crystal & symmetry & case & method & result \\
\hline
Ni2Pd4Cu3Sn3 & P3m1 & pressurized to 2 GPa & r2SCAN & DOS near E_F (about ±0.4 eV) 0.453 states/eV per atom \\
In3NAs2 & P3m1 & at 1 GPa & HSE06 & DOS near E_F (about ±0.4 eV) 0.072 states/eV per atom \\
niobium(IV) selenide (NbSe2) & P6_3mc & +1% strain along [11-20], no Poisson relaxation & r²SCAN+D3(BJ) & DOS near E_F (about ±0.4 eV) 0.725 states/eV per atom; ΔE vs. the undeformed cell 0.814 meV atom⁻¹; stress along the uniaxial loading direction (positive for tension) 1.483 GPa \\
Ga6NPAs4 & Pm & - & LDA & DOS near E_F (about ±0.4 eV) 0.037 states/eV per atom \\